Simulation summary

Calculations on TaPtCuZn (F-43m, no. 216) with r2SCAN yield a number of 3d electrons per zinc atom in filled states of 10 and a centre of gravity of the occupied Zn 3d states with respect to the Fermi energy of -7.46 eV.
With r2SCAN, we obtain for SrMgGa2 (Pnma, no. 62) an imaginary part of the dielectric constant due to interband transitions at 3 eV of 14 and an imaginary part of the dielectric constant due to interband transitions at 5 eV of 4.7.
Calculations on CaNi6Si4 (P-6m2, no. 187) with r2SCAN (remark: metallic, and in good metals electrons carry most of the heat) yield a Wiedemann–Franz estimate of κe at room temperature of 29 W/(m·K), a B/G ratio of 2.38, a longitudinal elastic wave velocity (vl) of 6.63 km s⁻¹, a shear wave velocity of 3.44 km s⁻¹, an average sound velocity of 3.85 km s⁻¹, a θ_Debye of 494 K and a κph,min of 1.4 W/(m·K).
With r2SCAN, we obtain for La3Cu4Ga4 (Immm, no. 71) an imaginary part of the dielectric constant due to interband transitions at 3 eV of 8.7 and an imaginary part of the dielectric constant due to interband transitions at 5 eV of 7.8.
With r2SCAN, we obtain for Ti2WZn (P4/mmm, no. 123) a reflectance dip wavelength of 550 nm and a reflectivity at the dip of 50 %.
With r²SCAN+rVV10, we obtain for C6H2NF5 (Cc, no. 9) an electron density-of-states effective mass of 0.64 m_e, an effective DOS Nc (T = 300 K) of 1.3e+19 cm⁻³, an energy separation to the next conduction band of 1.19 eV, an effective mass (holes) of 6.8 m_e, a hole density-of-states effective mass of 11 m_e and a 300 K effective density of valence-band states NV of 9.4e+20 cm⁻³.
With r²SCAN shifted to the HSE06 gap, we obtain for NaSrPaO4 (Imma, no. 74) an index of refraction along a at a wavelength of 589 nm of 1.80, a refractive index along the b axis at 589 nm of 1.69 and a refractive index along the c axis at 589 nm of 1.81.
Calculations on Pd5Bi (C2/m) with r2SCAN yield a DOS at EF of 0.44 per eV per atom.